Calculated properties

At the r2SCAN+D3(BJ) level, KSrHgAs (No. 216) shows a theoretical bandgap of 1.05 eV.
At the hybrid DFT (HSE06) level, CsLiCdTeSe (No. 20) shows a theoretical bandgap of 2.51 eV.
As measured, MgTe (phase not stated) has a zone-centre TO phonon of 235 cm⁻¹ (300 K, Raman spectroscopy). According to PBEsol+D3(BJ)-ATM, MgTe (No. 216) (remark: without LO-TO splitting) has a highest-frequency Γ mode without LO–TO splitting of 250 cm^-1.
At the DFT (r2SCAN) level, BaSrMgAs<sub>2</sub> (No. 8) shows a mass per unit volume of 4.290 g/cm3, a nearest-neighbor distance averaged over all atoms of 2.888 Å, a unit-cell parameter a of 17.11 Å, a lattice parameter b of 4.524 Å, a cell length c of 7.985 Å and a conventional-cell β of 90.60 deg.